- trigonal C3MoNbSc in P3m1: GGA-PBEsol calculated bandgap 0.0 eV
- tetragonal BeSb2 in I41/amd: r²SCAN calculated bandgap 0.0 eV
- hexagonal B2C2ReW2 in P63mc: r²SCAN calculated bandgap 0.0 eV
- PbSnC4N2H16I6 in P1: optB86b-vdW calculated bandgap 1.4 eV
- orthorhombic AlS3Y in Pnma: r2SCAN+rVV10 calculated bandgap 2.7 eV
- CsCdP in I41/acd: HSE calculated bandgap 1.4 eV
- rhombohedral BaO2Sr in R-3m: HSE calculated bandgap 4.0 eV
- rhombohedral BaC2O6Zn in R-3c: HSE calculated bandgap 5.9 eV
- cubic NbReTe in F-43m: r²SCAN calculated bandgap 0.1 eV
- almandine (Al2Fe3O12Si3): r2SCAN+U calculated bandgap 3.2 eV
- monoclinic Ag2Cs4Te3 in Pm: HSE calculated bandgap 1.1 eV
- Be3InPS3 in R3m: HSE calculated bandgap 3.0 eV
- orthorhombic KO6SbTi2 in Pma2: HSE calculated bandgap 3.6 eV
- tetragonal Ag2CdS4Sn in I-4: HSE calculated bandgap 1.5 eV
- tetragonal BaO6PbTi2 in I4mm: r²SCAN calculated bandgap 2.4 eV
- chalcopyrite CuAlS2 in I-42d: HSE calculated bandgap 3.1 eV; vs experiment: band gap 3.45 eV